Calculated properties

We ran a mean-field microkinetic model on optB88-vdW//rev-vdW-DF2 (worse than guessing on published processes) on thermal ALD of TiSi2 on Si-terminated C49-TiSi2(021) (axes a < c < b) from Ti(N(CH3)2)2Cl2, then Si2H6 (doses: 10 Pa for 2 s then 100 Pa for 10 s, with 5 s purges) (remark: this model missed its lab check; growth from the precursor alone may be false; the model has no sink for the precursor's carbon, so any that stays limits growth; some by-products' volatility is assumed; no growth of TiSi2, with solid Si3N4 favoured; that may be false, as this functional puts deposition too far uphill) and found that its net growth per cycle (GPC) of Si at 100 °C is 0.00 atoms/nm², its net growth per cycle (GPC) of Ti at 100 °C is 0.00 atoms/nm², its net growth per cycle (GPC) of Si at 200 °C is 0.00 atoms/nm² and its net growth per cycle (GPC) of Ti at 200 °C is 0.00 atoms/nm².